| compound | space group | system | functional | remark | m<sub>e</sub>* [m_e] |
|---|---|---|---|---|---|
| Rb<sub>2</sub>FCl | No. 123 | - | PBE+D3(BJ) | - | 0.46 |
| ZrSiN<sub>2</sub>O | No. 4 | - | LDA+U | doubtful | 3.63 |
| ordered GeS<sub>0.25</sub>Se<sub>0.75</sub> | No. 6 | biaxially strained by -0.5% in the (001) plane | rev-vdW-DF2 | - | 0.25 |
| InScLa<sub>2</sub>O<sub>6</sub> | No. 14 | biaxially strained by -1.2% in the (001) plane | GGA-PBEsol | doubtful | 0.93 |
| AuCs<sub>3</sub>Se | No. 194 | - | GGA-PBE | - | 0.57 |
| ordered NaTa<sub>0.5</sub>Nb<sub>0.5</sub>O<sub>3</sub> | No. 146 | at a pressure of 4 GPa | WC | - | 0.58 |
| Mg2Cd2P2BrCl | C2 | - | GGA-PBE | doubtful | 0.23 |
| sulvanite-type copper tantalum selenide | - | - | r2SCAN+D3(BJ) | - | 1.04 |